Al5PAsSb3 in Imm2, at 1 GPa; r2SCAN; theoretical smallest direct gap: 1.263 eV
SnHf3S8 in P2; WC (remark: doubtful: it includes the strain energy of another functional's geometry); energy relative to the composition-weighted average of SnS2 and HfS2 in their Pbcn forms: 4.751 meV/atom
SnO in P6_3mc; r²SCAN+rVV10; lowest q = 0 optical phonon frequency ν_opt (minus sign if imaginary): 46.15 1/cm
GaInS2 in C2/c; PBEsol; atomic volume: 23.3 Å³ per atom
TaLaO4 in P2/c; HSE06; theoretical smallest direct gap: 5.825 eV
CdAu in R-3m, using the AuAg cell parameters; SCAN+rVV10; density of states N(E) averaged over approximately EF ± 0.2 eV: 0.266 states/eV per atom; mean Fermi velocity ⟨vF⟩: 12.67 10⁵ m/s
Ti2CN in P-3m1; PBEsol; density of states N(E) averaged over approximately EF ± 0.4 eV: 0.280 states/eV per atom
TlY2CsTe4 in P-6m2; rVV10+SOC (remark: without LO-TO splitting); highest Γ-point phonon frequency: 182 1/cm
CdCN2 in R-3m, +1.2% shear strain between [11-20] and [1-100]; r2SCAN; average nearest-neighbor distance: 1.512 Å; shortest N–neighbor distance in the first coordination shell: 1.228 Å; largest N–ligand distance in the first coordination shell: 1.228 Å
Ru3Ta in P6_3/mmc; MACE-MPA-0 (machine-learned potential) (remark: without LO-TO splitting); highest Γ-point phonon frequency: 196 1/cm
CsPSO2 in Immm; B1WC; theoretical bandgap energy: 4.75 eV
GeSiC3 in R-3m; r²SCAN+rVV10; lattice parameter a: 3.061 Å; lattice constant c: 37.95 Å; calculated density: 4.424 g/cm^3; average nearest-neighbor distance: 1.739 Å
HfPtSn2S8 in C2/m; r2SCAN; Pt-site bond length averaged over the 6 nearest neighbours: 2.413 Å
NaRb3I4 in Cmmm; r2SCAN; electron band mass: 0.34 mₑ
Al7GaN4As4 in R3m, using the GaAl7N4P4 cell parameters; SOGGA11; theoretical bandgap energy: 0.00 eV
ZnBeTe2 in Pmn2_1; PET-MAD-S 1.6+D3(BJ) (machine-learned potential); lowest q = 0 optical phonon frequency ν_opt (minus sign if imaginary): 57.24 1/cm